Computed values

VTi₂Ge₂ in No. 127, neutral antisite Ge on the vanadium sublattice (Ge_{V}), 30-atom simulation cell / DFT (PBEsol) / average DOS within approximately ±0.4 eV of the Fermi level: 0.611 states/eV per atom
ordered ScAs₀.₂₅Sb₀.₇₅ in No. 65, neutral vacancy on the Sc sublattice (VSc) (next to 2 As and 4 Sb), 32-atom simulation cell / HSE06 hybrid DFT / average DOS within approximately ±0.4 eV of the Fermi level: 0.214 states/eV per atom